Calculated properties

reaction Rh(C2H4)2(acac)* → Rh(CH3C(O)CHC(CH2)O)(C2H4)2* + H* on Rh(211) precovered with 1.7 acac per nm², 1.78 nm² cell, acac: acetylacetonate | optB88-vdW//rev-vdW-DF2 (remark: the same calculation in rev-vdW-DF2 missed its lab check on clean surfaces' barriers) | activation barrier from the adsorbed reactant 0.82 eV
bare β-Si3N4(0001), reaction SiH2(NEt2)2 → SiH2(NEt2)* + NEt2* (dissociative adsorption), 1.50 nm² cell | HSE06-D3(BJ)//r2SCAN+rVV10 (remark: r2SCAN+rVV10 missed its lab check on barriers) | activation barrier (from the adsorbed state) 2.89 eV | transition-state energy (relative to the separated reactants) -1.36 eV
H-covered Ge(001)-2×1, neutral Pb atom on Ge's site, 1.28 nm² cell | RPBE//r2SCAN+rVV10 (remark: r2SCAN+rVV10 missed its lab check) | segregation energy from the ninth atomic layer to the sixth atomic layer (negative if favourable) -0.02 eV
CdTe (cadmium telluride) (F-43m, no. 216), under [110] uniaxial compressive stress | r2SCAN (remark: not checked against measurements; approximate; only a few wavevectors were tested) | true stress at the first instability (an elastic one) 5.56 GPa | engineering compressive strain at the first instability 11.3 %
Eu-doped monoclinic ZrO<sub>2</sub> (P21/c) with Eu on 12.5% of cation sites and charge-compensating vacancies on 3.12% of O sites, zero external stress, random alloy modelled by one Zr<sub>28</sub>Eu<sub>4</sub>O<sub>62</sub> SQS | r2SCAN (remark: not checked against measurements) | shortest edge of the pseudocubic cell 5.206 Å | middle edge of the pseudocubic cell 5.257 Å | longest edge of the pseudocubic cell 5.363 Å
Ga<sub>3</sub>AlP<sub>4</sub> (gallium aluminum phosphide) (P-43m, no. 215), Re<sub>Al</sub> center, chemically ordered alloy | HSE06 | lowest stable charge -1 e
amorphous Ga-Zn oxide (Ga:Zn = 1:5), Zn atom (bonded to 4 O; 3.92 Å from the defect) at an O vacancy holding one H (charge +1; as H on metal; the missing O was bonded to 1 Ga and 3 Zn; nearest metals Zn at 1.9 Å, Ga at 2.0 Å, Zn at 2.0 Å, Zn at 2.4 Å and Zn at 3.1 Å) | HSE06 on r2SCAN geometries (remark: such values missed their lab check; a learned potential made the glass) | quadrupole coupling C_Q of ⁶⁷Zn 14.2 MHz
gas-phase dissociative ionization e⁻ + La(NMe2)2(OH) → La(NMe2)(OH) + NMe2⁺ (rearranged) + 2 e⁻ | r2SCAN-D4//ωB97X-D3(BJ) (remark: not checked against measurements) | thermochemical threshold energy at 0 K 9.08 eV